Computed values

| crystal | space group | system | method | remark | result |
|---|---|---|---|---|---|
| OH-terminated α-cristobalite SiO₂(101) bearing 4.9 single Si–OH groups per square nanometer | - | C atom (in C3H7Cl2HfO; bonded to 3 H and C; one of 2 alike) of the adsorbed product of the step O-HfCl3* + iPrOH → O-HfCl2(OiPr)* + HCl (earlier: HfCl4 binds at O-H and loses Cl as HCl), 0.61 nm⁻² coverage | r2SCAN ΔSCF on r2SCAN+rVV10 geometries | its lab check passed, but had no case like this; the product may have lower forms | BE(C 1s) relative to E_vac of the surface prior to adsorption (single-line experimental calibration) 290.00 eV |
| amorphous-phase InGaZnO₄ | - | In atom (bonded to 4 O; 3.58 Å from the defect) at an O vacancy holding one H (charge +1; as H on metal; the missing O was bonded to 1 In, 1 Ga and 2 Zn; nearest metals Zn at 2.1 Å, Ga at 2.1 Å, In at 2.1 Å, Zn at 2.3 Å and Zn at 3.3 Å) | r²SCAN | not checked against measurements; a learned potential made the glass; without the cell's charged background, about 0.2 eV higher per unit of positive charge; with the core hole its sign may differ | initial-state In 1s core-level binding energy shift relative to the In average in the defect-free film 0.54 eV; In 1s binding energy shift in the initial-state approximation, relative to the same atom without the defect 0.04 eV |
| C6H6 adsorbed on Mo(111) | - | - | detailed balance with unit sticking on RPBE//rev-vdW-DF2 | the same calculation in rev-vdW-DF2 missed its lab check on binding energies | log₁₀ of the desorption rate coefficient in s⁻¹ at 200 °C 11.5; log₁₀ of the desorption rate coefficient in s⁻¹ at 300 °C 12.4; log₁₀ of the desorption rate coefficient in s⁻¹ at 400 °C 13.0 |
| Ru(0001), with a quarter layer of O in hcp hollows (2×2) | - | surface Ru atom (bonded to 9 Ru, and to O of the adsorbate; 1.2 Å below the adsorbate-free surface's top heavy atom) beside intact adsorbed H2O, coverage 0.99 per nm² | RPBE ΔSCF on r2SCAN+rVV10 geometries | - | Ru 3d5/2 core-level binding energy (CLBE, Fermi-level reference, aligned to one measured peak) 279.71 eV; ΔBE(Ru 3d5/2) vs. the substrate peak -0.28 eV |
| monoclinic hafnium oxide | P2₁/c, No. 14 | copper-for-hafnium substitution, charge 0, spin 1/2, about C1 symmetry, nucleus: Cu with 4 O at 1.81 to 1.89 Å, part of the defect, 3.06 Å from the atom with the most spin | HSE06 | transition-metal guests' couplings missed their lab check; a lower, rearranged state exists | Fermi contact contribution to the ⁶³Cu hyperfine coupling -5.12 MHz; dipolar ⁶³Cu hyperfine coupling A_dip (A∥ = A_iso + 2A_dip) 2.40 MHz |